DFT results

HI on the 2×1 reconstructed Si(100) surface terminated by one Cl per dimer atom, coverage 0.85 per nm², intact by r2SCAN+rVV10 → nearest nonbonded approach of adsorbate I to surface Cl 4.07 Å, maximum change in I–H bond length upon adsorption 0.001 Å